- complex of one oxygen vacancy and 2 hydrogen atoms near the a-HfO2/a-InGaZn4O7 interface, 0.6 Å from interface 1 on the amorphous InGaZn4O7 side: r2SCAN meta-GGA (remark: one site in one model; a nearby site is lower; a lower state of another sort isn't counted; includes a wider rearrangement of the stack; a lower structure may be missing; the passivant doesn't stay bonded at the defect; not checked against measurements) binding energy (positive if bound) relative to 2 separate atoms of interstitial H 5.8 Å into the amorphous InGaZn4O7 (Fermi level at the VBM of amorphous InGaZn4O7) -0.04 eV, binding energy (positive if bound) relative to 2 separate atoms of interstitial H 5.8 Å into the amorphous InGaZn4O7 (Fermi level at mid-gap of amorphous InGaZn4O7) -0.04 eV